1. Fe13Si2 [P-1]: r2SCAN+DMFT at 600 K with a fixed double counting magnetic ions' share of the states at the poorer edge of the gap by DMFT, taken as 0 if there is no gap or a wide band sets it 0.00 %, mean lasting moment of the Fe atoms by DMFT 1.51 μB
2. CaNi2SnAs [I4mm]: r²SCAN volume 18 Å³/atom
3. Al2IrO6 [P321], (0001) surface: r²SCAN (remark: may be polar) surface energy 1.2 J/m2
4. Tl2MoF5 [C2/c]: HSE06 magnetic moment 0.0 μB/atom
5. BaAl4S7 [Pmn2_1]: HSE06 calculated least direct gap 4.36 eV
6. chalcopyrite CuAlS2: r2SCAN+rVV10 bulk modulus 91 GPa [measured: bulk modulus = 94 GPa (chalcopyrite)]
7. Sc2CuSi3 [Fmmm], (113) surface: r²SCAN surface energy 1.3 J/m2
8. Ti4CuO2 [Cmcm]: r²SCAN volume 12 Å³/atom
9. BaLa4Cu4FeO13 [P4/m]: r2SCAN+rVV10 bulk modulus 152 GPa
10. ZnTeO4 [F-43m]: r²SCAN magnetic moment 0.0 μB/atom
11. V5Se2S6 [C2/m]: r²SCAN density 4.23 g/cm³, energy above competing phases 5 meV/atom, cohesive energy 4.70 eV/atom
12. Hf2TiC3 [P-3m1]: r²SCAN magnetic moment 0.0 μB/atom
13. Hg2CdS3 [Cc], (010) surface: r2SCAN+rVV10 surface energy 0.4 J/m2
14. ordered Hg0.2Cd0.8S [R3m]: r2SCAN+rVV10 volume 25 Å³/atom
15. ZnMnTi2O6 [R3]: r2SCAN+U density 4.88 g/cm³, energy above competing phases 9 meV/atom
16. Li3Ni4Cu [Pmna]: r²SCAN formation energy 0.0 eV/atom
17. Fe3CoGa [Cm]: r2SCAN+DMFT at 600 K with a fixed double counting magnetic ions' share of the states at the poorer edge of the gap by DMFT, taken as 0 if there is no gap or a wide band sets it 0.00 %, mean lasting moment of the Fe atoms by DMFT 1.81 μB
18. InPS4 [I-4], (100) surface: r²SCAN surface energy 0.3 J/m2
19. BiNb2O6F [Imma]: r²SCAN formation energy -2.5 eV/atom
20. LiLa2RuO6 [P21/c]: HSE06 mean altermagnetic splitting in HSE06 0.0282 eV
21. TlSr2SbO6 [R-3]: r²SCAN density 7.07 g/cm³, energy above competing phases 14 meV/atom, cohesive energy 4.64 eV/atom
22. Ba2OBr2 [Ibam], (010) surface: r²SCAN surface energy 0.2 J/m2
23. AgCoF5 [C2/c]: HSE06 formation energy -1.8 eV/atom
24. K2MgGeSe4 [I-42m]: AFQMC on cohesion (against r2SCAN+rVV10) correction by AFQMC to the cohesive energy -0.09 eV per atom
25. MgWRu2 [Fm-3m], (331) surface: r²SCAN surface energy 2.8 J/m2
26. Er3ScS6 [P2_1/m]: AMSET (on r2SCAN's bands) mobility of electrons in the cell 20.7 cm²/(V s), mobility of holes in the cell 26.7 cm²/(V s)
27. CoC4H2O4·3H2O [Cc]: r2SCAN+rVV10 (remark: the magnetic order is undecided) magnetic moment 0.1 μB/atom
28. GaTeCl [Pnnm], (010) surface: r2SCAN+rVV10 ionization potential 6.8 eV
29. TaReSi [Ima2]: r²SCAN formation energy -0.5 eV/atom
30. Pd7Se2 [P2_1/c]: r²SCAN magnetic moment 0.0 μB/atom
31. (HI)(I2) [P21/c], (001) surface: r2SCAN+rVV10 ionization potential 6.4 eV
32. Ti3CO2 [Fddd]: r²SCAN density 5.23 g/cm³, energy above competing phases 51 meV/atom, cohesive energy 6.75 eV/atom, states at Fermi level 0.40 per eV per atom